TMS-functionalized α-cristobalite SiO₂(101) with 2.4 O-TMS and 2.4 OH per nm², O atom (in a molecule with no bond to the surface; bonded to H and C; accepting an H bond from O, donating an H bond to O) of intact adsorbed BuOH, θ = 0.61 nm⁻² by r²SCAN on r²SCAN+rVV10 geometries (remark: one of several forms of this termination) -> Bader charge on O in the ground state -1.21 e, final-state Bader charge of O, including the core-hole charge -0.73 e, change in adsorbate Bader electron population from the ground state to the core-hole state (overestimates electron transfer) 0.13
freestanding (100)-oriented film of rocksalt GaN (Fm-3m, 8 cation layers thick), double-sided adsorption, 3 H₂O per side per (2×2) cell of 36 Å² by one-shot HSE06 on r²SCAN+rVV10 orbitals and geometries (remark: not checked against measurements; it may have no barrier to the lower form; sensitive to the arrangement of H; only metastable) -> change in ionization potential relative to the bare film (from the bulk VBM, averaged over both surfaces) -0.08 eV
interstitially incorporated Ge in amorphous ZrO₂, in the 0 charge state, mean over the most stable site of each cell by PBEsol on r²SCAN geometries (remark: not checked against measurements; a learned potential made the glass; charge or spin leaves the guest in some cells) -> incorporation energy with respect to bulk Ge 1.94 eV, solution energy relative to an isolated Ge atom -2.21 eV
reaction Rh(hfac)(CO)2* + H* → Rh(CO)2* + Hhfac* on Rh(211), Hhfac: hexafluoroacetylacetone (enol), hfac: hexafluoroacetylacetonate by harmonic transition-state theory on RPBE//rev-vdW-DF2 (remark: only an estimate, as no saddle converged) -> lg(kf/s⁻¹) at 200 °C, site-normalised, unit coverages 3.8, lg(kf/s⁻¹) at 300 °C, site-normalised, unit coverages 5.4, lg(kf/s⁻¹) at 400 °C, site-normalised, unit coverages 6.6, log10 of the reverse rate constant in s⁻¹ at 300 °C, per site at unit coverages 4.8
amorphous gallium-zinc oxide (1:2 Ga:Zn), O atom (bonded to 4 Zn; 3.81 Å from the defect) at an O vacancy (charge +2; the missing O was bonded to 1 Ga and 2 Zn; nearest metals Zn at 2.4 Å, Ga at 2.4 Å, Zn at 3.0 Å, Zn at 3.2 Å and Zn at 3.5 Å) by LAK on r²SCAN geometries (remark: such values missed their lab check; a learned potential made the glass) -> ¹⁷O quadrupolar coupling constant C_Q 4.28 MHz
clean MgO(100), ligand transfer O* + PF5 → O-PF4* + F*, which hands F to a top Mg atom (originally bonded to 5 O), surface area of 1.41 nm² per cell by rev-vdW-DF2//r²SCAN+rVV10 (remark: not checked against measurements) -> E_ads before reaction (negative = bound) -2.48 eV
clean (110) surface of molybdenum, band of the C-O stretch of CO bonded to W (2 modes per cell) at the reacting site after the step W(CO)6 → W(CO)5* + CO*, in-plane cell area of 1.1 nm² by r²SCAN+rVV10 (remark: such values missed their lab check in r2SCAN+rVV10; the product may have lower forms) -> harmonic wavenumber of the lowest mode in the band 2060 cm⁻¹, highest harmonic frequency in the band 2093 cm⁻¹
the aqueous cleavage of the Si-O bond of Si(NH2)3-OSiH3 (a cluster model of silicon oxynitride) by two HF, 3 further explicit waters, etchant at 1 mol/L, its parts already together, associative path by B3LYP-D4/C-PCM (remark: this method missed its lab check; probably overstates the barrier, as another protonated group would leave first) -> free-energy increase ΔG at 25 °C between the two states identified by ωB97M-V as setting the barrier 68.2 kJ/mol